{"formula": "hydroxylated m-ZrO2(-111) slab carrying 4.5 bridging OH per nm²", "case": "reaction O-H* + Ru(dmbd)(CO)3 → O-Ru(CO)3(dmbd·H)* (Ru(dmbd)(CO)3 = tricarbonyl(2,3-dimethylbutadiene)ruthenium), supercell area of 1.33 nm²", "xc": "rev-vdW-DF2//r²SCAN+rVV10", "remark": "not checked against measurements", "reaction energy to the adsorbed products relative to the separated reactants (annealed surface) [eV]": -0.26}
{"formula": "ZnInGaO4 (indium gallium zinc oxide)", "sg": "R3m, No. 160", "case": "Zn-site K", "xc": "HSE06", "remark": "a lower state may be missing; not checked against measurements", "emission linewidth at 300 K for electron capture by the 0 charge state [eV]": 0.65}
{"formula": "dissociation of adsorbed CH3CH into adsorbed CH3 and CH on the Al-terminated RuAl(100) surface", "xc": "rev-vdW-DF2", "remark": "not checked against measurements", "reaction energy E_rxn, non-interacting separate adsorbates [eV]": 0.14}
{"formula": "bare (100) face of TiN", "case": "reaction Ru(EtCp)2 → C14H17Ru* + H* (by C-H scission, on the surface's metal atoms; Ru(EtCp)2 = bis(ethylcyclopentadienyl)ruthenium) at a full inhibitor layer of N,N-dimethylaniline (bound by PhNMe2 → C8H10N* + ½ H2; 2.2 per nm²), in-plane cell area 1.78 nm², pressure of the gas 10 Pa", "xc": "transition-state theory on optB88-vdW//r²SCAN+rVV10", "remark": "not checked against measurements; a higher saddle may lie on the way; assumes that the H is carried off; its electronic state is in doubt; with estimated vibrations", "log10 of the net rate per site in s⁻¹ at 150 °C, for this reaction in the absence of competing ones": -26.3, "log10 of the net rate per site in s⁻¹ at 250 °C, for this reaction in the absence of competing ones": -21.4, "log10 of the net rate per site in s⁻¹ at 350 °C, for this reaction in the absence of competing ones": -18.1}
{"formula": "CHCCHCHC* → CCHCHC* + CH* on W(110)", "xc": "rev-vdW-DF2", "remark": "this method missed its lab check", "reaction barrier measured from the adsorbed reactant [eV]": 0.93}
{"formula": "low-density a-SiO2", "case": "one He atom", "xc": "PBE0-D3(BJ) on r²SCAN+rVV10 geometries", "remark": "not checked against measurements; the glass is a bond-switching model", "E_sol (most stable site, vs. free gas, < 0 if bound, median of 5 cells) [eV]": -0.05}
{"formula": "the L12 Al3Sc(111) / 8.1 C atoms per nm² / L12 Al3Sc(111) junction", "case": "listed from the bottom up, close-packed rows parallel, the two leads aligned", "xc": "LAK + Landauer transport", "remark": "the same calculation in r2SCAN missed its lab check on sharp joins of pure metals; an idealized interface; a lower structure may exist", "areal resistance [fΩ m²]": 1.91, "R̄ [%]": 50.9, "ballistic Landauer conductance per unit area [×10¹⁵ S/m²]": 0.2670}
{"formula": "4H-silicon carbide", "sg": "P63mc, No. 186", "case": "N interstitial, 4H polytype, charge 0, spin 1/2, about Cs symmetry, nucleus: C with 1 N at 1.37 Å and 2 Si at 1.79 Å, with the most spin", "xc": "HSE06", "¹³C Fermi contact term a [MHz]": 64.6, "axial component b of the carbon-13 hyperfine tensor (A∥ = a + 2b) [MHz]": 64.2, "atomic spin population (Voronoi partitioning) [electrons]": 0.664, "s-projected spin magnetization within the atom's PAW sphere [electrons]": 0.021, "p contribution to the site's PAW-sphere spin magnetisation [electrons]": 0.348}
{"formula": "the reaction Ru(Cp)* → Ru* + (Cp)* on Ru(10-11)", "xc": "rev-vdW-DF2", "remark": "this method puts whole depositions too far uphill", "reaction energy E_rxn, non-interacting separate adsorbates [eV]": -0.21}
{"formula": "gas-phase reaction Al(CH3CH(CH3)O)(CH3)2 + Si(O)(OSiH3)3 → Al(CH3C(CH3)O)(CH3)2 + Si(OH)(OSiH3)3", "case": "second reactant: a molecular model of a non-bridging oxygen, which is an Si-O radical; surface modeled: silica", "xc": "r²SCAN-D4//ωB97X-D3(BJ)", "remark": "not checked against measurements; the pair has a much lower bound form, so the molecule may stay on the site instead", "Δ_rH(298 K) [kJ/mol]": -127.8}
{"formula": "substitutional Cr on the Mo site next to Te vacancy in freestanding 2H-MoTe2 monolayer", "xc": "r²SCAN+rVV10", "remark": "not checked against measurements", "E_bind (neutral defects, energy released on pairing) [eV]": 0.58}
{"formula": "cubic gallium antimonide", "case": "Ga-site Ru, chemical potentials referenced to the elemental phases", "xc": "rev-vdW-DF2 with HSE06 band edges", "remark": "an unsure finite-size correction; not checked against measurements", "formation energy (E_F = E_g/2) [eV]": 1.99, "equilibrium charge state for a mid-gap Fermi level [e]": 0.00}
{"formula": "wurtzite-phase Zn0.67Mg0.33O in which selenium occupies 8.33% of the anion positions", "case": "σ = 0, single SQS configuration, Zn32Mg16O44Se4", "xc": "r²SCAN+rVV10", "mean Born effective charge of oxygen at right angles to the c axis [e]": -2.05, "average Born effective charge of O along the c axis [e]": -2.12}
{"formula": "amorphous multicomponent oxide with In, Ga and Zn cations in a mole ratio of 1:3:2", "case": "In atom (bonded to 5 O and 1 H; to 5 O without the defect; 1.98 Å from the defect) at an O vacancy holding one H (charge -1; as H on metal; the missing O was bonded to 2 In, 1 Ga and 1 Zn; nearest metals In at 2.0 Å, In at 2.2 Å, Ga at 2.2 Å, Zn at 2.3 Å and Ga at 3.5 Å)", "xc": "HSE06 on r²SCAN geometries", "remark": "such values missed their lab check, which had only other elements; a learned potential made the glass; metals trap two of the electrons, and in HSE06 such forms are almost never as stable as charge +1", "¹¹⁵In quadrupolar coupling constant C_Q [MHz]": 121}
{"formula": "the gas-phase dissociative electron attachment e⁻ + SbO(OH) → SbO + OH⁻", "xc": "B2GP-PLYP-D3(BJ)//ωB97X-D3(BJ)", "remark": "not checked against measurements", "thermodynamic energy threshold E_thr at 0 K [eV]": 1.88}
{"formula": "reaction SiH4* → SiH3* + H* on Si-terminated tetragonal MoSi2(112) precovered with 4.0 N(CH3)2 per nm²", "case": "A = 1.24 nm²", "xc": "harmonic transition-state theory on r²SCAN+rVV10//rev-vdW-DF2", "remark": "the same calculation in rev-vdW-DF2 missed its lab check on clean surfaces' barriers; the saddle has no imaginary mode on a rigid slab", "log10 of the rate constant of the forward reaction in s⁻¹ at 200 °C": 1.7, "log10 of the rate constant of the forward reaction in s⁻¹ at 300 °C": 3.2, "log10 of the rate constant of the forward reaction in s⁻¹ at 400 °C": 4.3, "log10(s_r) at 300 °C, with s_r the reactive sticking coefficient without blocking by the layer": -8.6}
{"formula": "uncovered (111) face of aluminum", "case": "Cl atom (bonded to Al) of intact adsorbed AlCl3, surface concentration Γ = 0.91 nm⁻²", "xc": "RPBE ΔSCF on r²SCAN+rVV10 geometries", "remark": "not checked against measurements; a charge-transfer final state, so the main line may lie higher", "Cl 2p3/2 core-level shift (CLS) from Cl bound to Al in gas-phase AlCl3 after conversion to the vacuum scale by adding the adsorbate-free surface's work function [eV]": -3.39}
{"formula": "zincite (zinc oxide)", "case": "Zn-site Mo", "xc": "r²SCAN", "remark": "the spin is unsure", "N_unpaired (q = +4)": 0.0, "N_unpaired (q = +3)": 1, "N_unpaired (q = +2)": 2, "μ_Mo in the PAW sphere at defect charge state q = +3 [μB]": 0.83, "μ_Mo in the PAW sphere at defect charge state q = +2 [μB]": 1.63}
{"formula": "WSi2 (tungsten disilicide)", "sg": "I4/mmm, No. 139", "case": "shear displacement of 1/2[1-11] across the (110) slip plane, cut between adjacent atomic planes with a spacing of 2.27 Å", "xc": "r²SCAN", "remark": "not checked against measurements", "unstable stacking-fault energy, also relaxed sideways [mJ/m²]": 2242, "fraction of the full slip at which the generalized stacking fault energy peaks, also relaxed laterally": 0.72}
{"formula": "gaseous AsOF", "case": "name: fluorooxoarsenic", "xc": "ωB97M-V//ωB97X-D3(BJ)", "change in cation energy upon geometry optimization from the neutral structure [eV]": -0.37, "energy change on structural relaxation of the anion after vertical electron attachment [eV]": -0.23}
{"formula": "amorphous MoO3 slab with a surface OH density of 4.1 per nm², modeling the native oxide on molybdenum", "case": "reaction [C4H9O3P]H* + MoO2Cl2 → [C4H9O3P]MoO2Cl* + HCl at a full inhibitor layer of butylphosphonic acid (bound by BuPO3H2 + OH* → PC4H10O3* + H2O; 3.4 per nm²), in-plane cell area 1.46 nm², pressure of the gas 10 Pa", "xc": "transition-state theory on HSE06-D3(BJ)//r²SCAN+rVV10", "remark": "not checked against measurements; a chelated product may be lower; from a constrained structure, not a true saddle; one patch of a glass that a learned potential made; with estimated vibrations", "log10 of the net rate per site in s⁻¹ at 250 °C, for this reaction in the absence of competing ones": 1.6, "log10 of the net rate per site in s⁻¹ at 400 °C, for this reaction in the absence of competing ones": 1.0, "log10 of the net rate per site in s⁻¹ at 550 °C, for this reaction in the absence of competing ones": 0.7}
{"formula": "an isolated pair of neutral Be and Ne atoms", "case": "lowest electronic state found, spin-unrestricted", "xc": "scalar-relativistic Hartree-Fock", "remark": "unlike r2SCAN's", "N↑ − N↓ at 0.07 Å separation": 2, "N↑ − N↓ at 0.15 Å separation": 2, "N↑ − N↓ at 0.45 Å separation": 2}
{"formula": "the transition state of the gas-phase protolysis TiF4 + HCOOH → Ti(HCOO)F3 + HF", "case": "singlet path", "xc": "ωB97X-D3(BJ)", "imaginary frequency magnitude [cm-1]": 142, "net charge of the first reactant fragment from Hirshfeld population analysis [e]": -0.03}
{"formula": "SiBrI3 on the Si-terminated (10-12) surface of TaSi2", "xc": "rev-vdW-DF2", "remark": "this method missed its lab check on binding energies; some starts fell apart, so it may be short-lived", "free energy of adsorption with harmonic vibrational contributions at 200 °C and 10 Pa [eV]": 0.59, "free energy of adsorption with harmonic vibrational contributions at 300 °C and 10 Pa [eV]": 0.86, "free energy of adsorption with harmonic vibrational contributions at 400 °C and 10 Pa [eV]": 1.13}